Calculated properties

HgPb3S2Se2 (R3m) | TASK | calculated minimum direct band gap: 1.519 eV
BeCd5SSe5 (P3m1) | PET-MAD-S 1.6 (machine-learned potential) | V/N: 26 A^3/atom
Fe2Mo3 (P4/mmm) | SevenNet-l3i5 (machine-learned potential) | E_f: 0.1 eV per atom
InRhRuHf (P-43m) | PET-OMAD-S (machine-learned potential) | V/N: 16 A^3/atom
Co6MnTi (P4/mmm), ε_biax = +1.5% in the (001) plane, all other strains zero | LDA | magnetic moment per atom: 0.0 Bohr magnetons per atom
RhBa3C3N3 (P6_3/m), uniaxial [11-20] strain of +0.8% | PBEsol | V/N: 21 A^3/atom
Y4SiO8 (C2/m) | SevenNet-l3i5 (machine-learned potential) (remark: without LO-TO splitting) | highest optical phonon frequency at Γ: 910 1/cm
TiCoCuZn (F-43m) | GAM (remark: doubtful) | V/N: 13 A^3/atom